First-principles data

single Pd atom inserted into an amorphous SiN:H network with 20 at.% H, charge +2, Fermi level at mid-gap, mean over cells' lowest sites; HSE06 on r2SCAN geometries (remark: not checked against measurements; the glass is a bond-switching model; the guest binds to a flaw of the glass in some cells); solution energy (against a free Pd atom): 0.01 eV
Ir_i in amorphous Y<sub>2</sub>Si<sub>2</sub>O<sub>7</sub>, charge +3, Fermi level at mid-gap, mean over cells' lowest sites; DD-PBE0 on r2SCAN geometries (remark: not checked against measurements; a learned potential made the glass; the glass settled further in some cells); solution energy (against a free Ir atom): -2.78 eV